SnCd$_{7}$ (Fm$\bar{3}$m) | hybrid DFT (HSE06) | calculated band gap 0.00 eV
RuLa$_{2}$Se (R$\bar{3}$m) | DFT (LDA) | volume 26.0 Å³ per atom
Fe$_{2}$TlNaO$_{4}$ (C2) | DFT (r2SCAN) (remark: doubtful: it relaxed to a cell whose proportions differ from the given one's by over 8%) | hole mass (harmonic mean over directions) 1.806 m_e | largest spin moment on one atom 3.659 μB
Cd$_{4}$Mg$_{2}$S$_{3}$Se$_{3}$ (Cm), on the lattice of Mg2Pb4S3Se3 | hybrid DFT (HSE06) | lowest optical phonon at the zone centre (negative if imaginary) -48.89 cm⁻¹